Computed values

NiGeC [#216] by MACE-MPA-0 (machine-learned potential) (remark: without LO-TO splitting) => top zone-centre optical mode 246 cm-1
antifluorite Mg2Ge [Fm-3m], at 1 GPa by r2SCAN => CBM effective mass 0.24 m_0 [measured: Mg2Ge (Fm-3m) at ambient pressure: electron mass = 0.18 m_e]
PtCu6 [#166] by PET-OMat-S (machine-learned potential) => V/N 13 A^3/atom
Mg2SSe [#156] by PBE => formation energy from the elements -1.3 eV per atom
Sn4As [I4/mmm] by PBE => D(E) averaged from about 0.2 eV below to about 0.2 eV above EF 0.564 states/eV per atom
AgAlSeS [I212121] by LAK (remark: doubtful: it includes the strain energy of another functional's geometry) => formation energy from the elements -0.9 eV per atom
WMo3S2Te6 [P-6m2] by rev-vdW-DF2 => V/N 23 A^3/atom
Pb3GeO4 [Cm] by LDA => calculated min. direct gap 1.645 eV
Na3CuBr4 [#215] by PBE => εs 5
Ta10Ge3Si3 [#42] by PET-OMat-S (machine-learned potential) => bulk elastic modulus 205 GPa
W2MoS3Se3 [#8], +1.6% (001) biaxial strain, out-of-plane dimension fixed by PBE+D3(BJ) => strain energy per atom 3.961 meV/atom, average in-plane stress (tensile positive) 2.249 GPa
CoNiSi4 [#123], -1.5% uniaxial deformation along [100] by PBE => V/N 13 A^3/atom
Co2NiSi6 [#164] by PBE => D(E) averaged from about 0.2 eV below to about 0.2 eV above EF 0.238 states/eV per atom
Hf3Si3N8 [#174] by HSEsol => calculated energy band gap 3.3 eV
Zn3CdBr8, 2D sheet, at the lattice parameters of Zn3CoBr8 by HSE06 => conduction band minimum below the vacuum level 3.0 eV
LuVS4 [#141] by r2SCAN => V/N 23 A^3/atom